When Cu2BeSnS4 (I-42m) is calculated with DFT-r2SCAN, the max. polar LO freq. is 557 1/cm.